DFT results

the gas-phase reaction Al(tBu)3 → AlH(tBu)2 + Me2C=CH2; r²SCAN-D4//PBE0-D3(BJ) (remark: the same calculation in ωB97M-V missed its lab check); one-step activation enthalpy at 298 K 104.9 kJ mol⁻¹
the gas-phase ligand exchange Pt(MeCp)(CH3)3 + Zn(C2H5)2 → Pt(C2H5)(MeCp)(CH3)2 + Zn(C2H5)(CH3); ωB97M-V//ωB97X-D3(BJ) (remark: not checked against measurements; a far lower saddle may exist); enthalpic barrier at 298 K from infinitely separated reactants along the singlet reaction path 166.4 kJ mol⁻¹
gas-phase reaction PbEt2 → PbHEt + C2H4; r²SCAN-D4//PBE0-D3(BJ) (remark: not checked against measurements; the saddle lies below the separated products); one-step activation enthalpy at 298 K 83.2 kJ mol⁻¹
the gas-phase abstraction Mo((CH3)3CN)2(N(CH3)2)2 + H → Mo(CH3C(CH2)(CH3)N)((CH3)3CN)(N(CH3)2)2 + H2; ωB97M-V//ωB97X-D3(BJ) (remark: this method missed its lab check on activation energies); enthalpy of activation at 298 K (doublet pathway, from separated reactants) 39.7 kJ mol⁻¹
gas-phase protolysis MoH2Cp2 + CH3OH → MoH(CH3O)Cp2 + H2; r²SCAN-D4//ωB97X-D3(BJ) (remark: the same calculation in ωB97M-V missed its lab check on activation energies); enthalpic barrier at 298 K from infinitely separated reactants along the singlet reaction path 195.2 kJ mol⁻¹
gas-phase reaction InF3 + H2S → InF2(SH) + HF; ωB97M(2)//PBE0-D3(BJ) (remark: not checked against measurements; the saddle lies below the separated products; the reactants first form a complex; the barrier from the reactants' complex may be much higher); Δ‡H (one step, 298 K, from separated reactants) -52.9 kJ mol⁻¹
vapor-phase conversion of AlF₃ and Si₂H₆ into AlHF₂ and SiH₃SiH₂F by exchange of ligands; PBE0-D3(BJ)//ωB97X-D3(BJ) (remark: not checked against measurements; the saddle lies below the separated products); enthalpic barrier at 298 K from infinitely separated reactants along the singlet reaction path 25.7 kJ mol⁻¹
formation of W(SiH₂F)F₅ from WF₆ and SiH₂ via gas-phase insertion; PW6B95-D3(BJ)//ωB97X-D3(BJ) (remark: the same calculation in ωB97M-V missed its lab check on activation energies); enthalpic barrier at 298 K from infinitely separated reactants along the singlet reaction path 1.4 kJ mol⁻¹
formation of Ir(SiH₃)₂Cl(CO)₃ from IrCl(CO)₃ and Si₂H₆ by gas-phase oxidative addition; r²SCAN-D4//ωB97X-D3(BJ) (remark: the same calculation in ωB97M-V missed its lab check on activation energies); enthalpic barrier at 298 K from infinitely separated reactants along the singlet reaction path 34.8 kJ mol⁻¹
gas-phase reaction BH2(iPr) → BH3 + propene; ωB97M(2)//PBE0-D3(BJ) (remark: the same calculation in ωB97M-V missed its lab check; the saddle lies below the separated products); one-step activation enthalpy at 298 K 78.6 kJ mol⁻¹
the gas-phase reaction Zr(OMe)3(OiPr) → Zr(OH)(OMe)3 + propene; CCSD(T)//PBE0-D3(BJ) (remark: not checked against measurements); one-step activation enthalpy at 298 K 271.8 kJ mol⁻¹
the gas-phase reaction Pt(MeCp)Me3 + HF → PtMe3F + MeCpH; CCSD(T)//PBE0-D3(BJ) (remark: not checked against measurements; the saddle lies below the separated products; the barrier from the reactants' complex may be much higher); Δ‡H (one step, 298 K, from separated reactants) 74.4 kJ mol⁻¹
gas-phase addition pathway from MoOCl₃ + SiH₄ to Mo(SiH₃)(OH)Cl₃; r²SCAN-D4//ωB97X-D3(BJ) (remark: not checked against measurements); enthalpy of activation at 298 K (doublet pathway, from separated reactants) 139.5 kJ mol⁻¹
gas-phase reaction Ru(tmm)(CO)2 + Si(OH)(CH3)(OSiH3)2 → RuH(OSi(CH3)(OSiH3)2)(tmm)(CO)2, second reactant: a molecular model of a silanol beside a methyl; surface modeled: a low-k organosilicate; tmm: trimethylenemethane; ωB97M-V//ωB97X-D3(BJ) (remark: not checked against measurements; the saddle lies below the product); enthalpic barrier at 298 K from infinitely separated reactants along the singlet reaction path 69.5 kJ mol⁻¹
the gas-phase reaction SeH(OMe) → Se + MeOH; r²SCAN-D4//PBE0-D3(BJ) (remark: not checked against measurements; the products need a change of spin); one-step activation enthalpy at 298 K 157.7 kJ mol⁻¹
gas-phase reaction SiCl3(CH2CH2CH3) + SiH3OH → SiCl2(OSiH3)(CH2CH2CH3) + HCl, second reactant: a molecular model of a lone silanol, in its smallest model; surface modeled: silica; PW6B95-D3(BJ)//ωB97X-D3(BJ) (remark: not checked against measurements; part of the path wasn't followed, so the barrier may be higher); enthalpic barrier at 298 K from infinitely separated reactants along the singlet reaction path 57.1 kJ mol⁻¹
reaction of Zn(CH₃)₂ with HI to form Zn(CH₃)I and CH₄ in the gas phase; ωB97M-V//ωB97X-D3(BJ) (remark: this method missed its lab check on activation energies); enthalpic barrier at 298 K from infinitely separated reactants along the singlet reaction path 35.5 kJ mol⁻¹
gas-phase reaction SiMe3(NC4H8) + NH3 → SiMe3(NH2) + pyrrolidine, NC4H8: pyrrolidino; r²SCAN-D4//PBE0-D3(BJ) (remark: not checked against measurements; the barrier from the reactants' complex may be much higher); Δ‡H (one step, 298 K, from separated reactants) 120.4 kJ mol⁻¹
vapor-phase conversion of Ir(CH₂CHCH₂)(CO)₃ and Al(CH₃)₃ into Ir(CH₃)(CO)₃ and Al(CH₂CHCH₂)(CH₃)₂ by exchange of ligands; r²SCAN-D4//ωB97X-D3(BJ) (remark: not checked against measurements; the saddle lies below the separated products; part of the path wasn't followed, so the barrier may be higher; a lower saddle may exist); enthalpic barrier at 298 K from infinitely separated reactants along the singlet reaction path 42.7 kJ mol⁻¹
the gas-phase reaction SiH2Cl2 + H2O → SiHCl2(OH) + H2; CCSD(T)//PBE0-D3(BJ) (remark: not checked against measurements; the barrier from the reactants' complex may be much higher); Δ‡H (one step, 298 K, from separated reactants) 143.8 kJ mol⁻¹
gas-phase reaction Zr(OMe)4 + H2S → Zr(OMe)3(SH) + MeOH; CCSD(T)//PBE0-D3(BJ) (remark: not checked against measurements; the saddle lies below the separated products; the barrier from the reactants' complex may be much higher); Δ‡H (one step, 298 K, from separated reactants) 13.3 kJ mol⁻¹
gas-phase reaction InMe2(OMe) → InHMe2 + HCHO; PBE0-D3(BJ) (remark: not checked against measurements; the saddle lies below the separated products); one-step activation enthalpy at 298 K 122.3 kJ mol⁻¹; ΔS‡ (298 K, 1 bar), one step -11 J/(mol K)
gas-phase reaction Hf(NMe2)3(NEtMe) → HfH(NMe2)3 + MeN=CHMe; ωB97M(2)//PBE0-D3(BJ) (remark: not checked against measurements; the saddle lies below the separated products); one-step activation enthalpy at 298 K 160.9 kJ mol⁻¹
gas-phase reaction P(OtBu)3 + H2O → P(OH)(OtBu)2 + tBuOH; ωB97M-V//PBE0-D3(BJ) (remark: not checked against measurements; the barrier from the reactants' complex may be much higher); Δ‡H (one step, 298 K, from separated reactants) 170.6 kJ mol⁻¹; activation Gibbs energy ΔG‡ at 298 K and 1 bar for a single step, with separated reactants as the zero of energy 219 kJ mol⁻¹; activation Gibbs energy ΔG‡ at 500 K and 1 bar for a single step, with separated reactants as the zero of energy 252 kJ mol⁻¹; activation Gibbs energy ΔG‡ at 700 K and 1 bar for a single step, with separated reactants as the zero of energy 284 kJ mol⁻¹
reaction of AlH(CH₃)₂ with N₂H₄ to form Al(NH₂NH)(CH₃)₂ and H₂ in the gas phase; CCSD(T)//ωB97X-D3(BJ) (remark: the same calculation in ωB97M-V missed its lab check on activation energies); enthalpic barrier at 298 K from infinitely separated reactants along the singlet reaction path 3.6 kJ mol⁻¹
the gas-phase protolysis MoF6 + (CH3)3CNH2 → Mo((CH3)3CNH)F5 + HF; PBE0-D3(BJ)//ωB97X-D3(BJ) (remark: the same calculation in ωB97M-V missed its lab check on activation energies); enthalpic barrier at 298 K from infinitely separated reactants along the singlet reaction path 57.6 kJ mol⁻¹
vapor-phase abstraction reaction of PtCl₂(CO)₂ with hydrogen atoms producing PtCl(CO)₂ and HCl; CCSD(T)//ωB97X-D3(BJ) (remark: the same calculation in ωB97M-V missed its lab check on activation energies; strong spin-orbit coupling is left out; its basis overbinds saddles with such heavy atoms, so the barrier is probably too low); enthalpy of activation at 298 K (doublet pathway, from separated reactants) -45.2 kJ mol⁻¹
gas-phase reaction between GeH₄ and CH₃ yielding GeH₃ and CH₄ by abstraction; PW6B95-D3(BJ)//ωB97X-D3(BJ) (remark: the same calculation in ωB97M-V missed its lab check on activation energies); enthalpy of activation at 298 K (doublet pathway, from separated reactants) 11.0 kJ mol⁻¹
gas-phase reaction WOCl4 + H2O → WOCl3(OH) + HCl; PBE0-D3(BJ) (remark: not checked against measurements; the barrier from the reactants' complex may be much higher); Δ‡H (one step, 298 K, from separated reactants) 16.5 kJ mol⁻¹; entropy of the transition state relative to the separated reactants at 298 K and 1 bar, single step -144 J/(mol K)
gas-phase abstraction Ir(EtCp)(cod) + H → Ir(cyclo[CH2CH2CHCHCH2CHCHCH])(EtCp) + H2, cod: 1,5-cyclooctadiene; PBE0-D3(BJ)//ωB97X-D3(BJ) (remark: the same calculation in ωB97M-V missed its lab check on activation energies); enthalpy of activation at 298 K (doublet pathway, from separated reactants) 0.4 kJ mol⁻¹
the gas-phase reaction SiH3Et → SiH4 + C2H4; CCSD(T)//PBE0-D3(BJ) (remark: not checked against measurements); one-step activation enthalpy at 298 K 335.4 kJ mol⁻¹
formation of Rh(C₂H₅)ClI(CO) from RhCl(CO) and CH₃CH₂I by gas-phase oxidative addition; PBE0-D3(BJ)//ωB97X-D3(BJ) (remark: the same calculation in ωB97M-V missed its lab check on activation energies; backside and radical paths weren't searched); ΔH‡ (298 K, triplet path, vs. separated reactants) 26.5 kJ mol⁻¹